PBE0 run on alpha-LiFeO2-type lithium indium oxide finished: calculated least direct gap = 4.86 eV, density = 5.85 g/cm³, energy above competing phases = -36 meV/atom
r2SCAN0 run on Mg2B6O11 [C2] finished: calculated least direct gap = 9.87 eV, density = 3.29 g/cm³, energy above competing phases = 40 meV/atom
r²SCAN run on Y2MgSn2 [P4/mbm] finished: volume = 26.4 Å³ per atom
GGA-PBE run on γ''-NbNi3 [I4/mmm] finished: calculated band gap = 0.00 eV
r²SCAN run on CeFeGe3 [I4mm] finished: largest atomic moment = 1.44 μB, magnetisation = 0.01 T, size of the spin polarisation at Fermi level = 34 %
HSE run on Bi2GeO5 [Cmc21] finished: calculated least direct gap = 3.85 eV [expt.: Bi2GeO5 (orthorhombic, Cmc21): optical gap 3.35 eV (powder, nanostructure, from absorption edge near 370 nm, nanosheet microflowers, UV-vis diffuse reflectance)]
r2SCAN+U run on KYCo2O5 [P2/c] finished: density = 4.34 g/cm³, energy above competing phases = 45 meV/atom
HSE run on silver tantalate [Cmcm] finished: calculated band gap = 3.74 eV
r²SCAN run on thallium carbodiimide [C2/m] finished: volume = 22.7 Å³ per atom
r²SCAN run on Co2MnIn [Fm-3m] (remark: the magnetic order is undecided) finished: net magnetic moment = 0.00 μB per atom
r²SCAN run on K2NaCrF6 [Fm-3m] finished: bulk modulus = 52 GPa
r2SCAN+rVV10 run on Cs3AuSe2 [R-3c] finished: volume = 43.1 Å³ per atom
r²SCAN run on LiBeSb [F-43m] finished: formation energy = -0.34 eV per atom
r²SCAN run on TiMnAl [Amm2] finished: density = 4.73 g/cm³, cohesive energy = 4.14 eV/atom, states at Fermi level = 0.69 per eV per atom
r2SCAN+rVV10 run on K2LiLuF6 [Fm-3m] finished: formation energy = -3.63 eV per atom
r²SCAN run on BiCuCl4 [I41/a] finished: calculated least direct gap = 1.75 eV